DFT results

| compound | symmetry | system | theory | remark | result |
|---|---|---|---|---|---|
| Pt2MoZr3 | P4/mmm, #123 | - | r²SCAN | - | density of states within about 0.2 eV of the Fermi energy 0.813 states/eV per atom; unscreened plasma energy averaged over polarisation directions 4.688 eV; unscreened plasma energy in the basal plane 4.876 eV; intraband plasma energy for polarisation parallel to the c axis 4.285 eV; product of resistivity and electron mean free path, averaged over directions 10.90 10⁻¹⁶ Ω m²; ρλ figure of merit for basal-plane transport 9.626 10⁻¹⁶ Ω m² |
| Ti6O | P-31m, #162 | uniaxial strain ∥ [11-20]: -2% | HISS | - | density of states within about 0.2 eV of the Fermi energy 0.444 states/eV per atom; E_strained − E_unstrained 4.031 meV per atom; σ_uniaxial (tensile > 0) -4.332 GPa |
| AgPdMg4 | P4/mmm, #123 | - | LDA | - | density of states within about 0.2 eV of the Fermi energy 0.340 states/eV per atom |
| PtMo2B2 | Immm, #71 | using the Mo2CoB2 cell parameters | r²SCAN | - | density of states within about 0.2 eV of the Fermi energy 0.355 states/eV per atom; unscreened plasma energy averaged over polarisation directions 4.863 eV; product of resistivity and electron mean free path, averaged over directions 10.87 10⁻¹⁶ Ω m² |
| RhZr2Mg | P4mm, #99 | under 3 GPa | r²SCAN | - | density of states within about 0.2 eV of the Fermi energy 0.449 states/eV per atom; average Fermi velocity 4.299 10⁵ m/s |
| TiW4C5 | P-6m2, #187 | - | rVV10 | - | density of states within about 0.2 eV of the Fermi energy 0.319 states/eV per atom; spin polarisation in the vicinity of the Fermi level 25.33 %; maximum local spin moment 0.402 μB |
| Al4ZrY | F-43m, #216 | - | WC | - | density of states within about 0.2 eV of the Fermi energy 0.371 states/eV per atom |
| ZrTiNi2Ge4 | P4mm | at 10 GPa | HSE06 | - | density of states within about 0.2 eV of the Fermi energy 0.426 states/eV per atom |
| Al4CuAg2Rh | P3m1, #156 | - | HSE06 | - | density of states within about 0.2 eV of the Fermi energy 0.191 states/eV per atom |
| LaCuO3 | R-3c | +2.4% uniaxial strain along [0001], other dimensions held | LDA | - | density of states within about 0.2 eV of the Fermi energy 0.283 states/eV per atom |
| Pb2PtCaO6 | Cmmm, #65 | under 2.5 GPa | GGA-PBEsol | doubtful | density of states within about 0.2 eV of the Fermi energy 0.272 states/eV per atom |
| Zr2B | R3m, #160 | - | rev-vdW-DF2 | - | density of states within about 0.2 eV of the Fermi energy 0.812 states/eV per atom |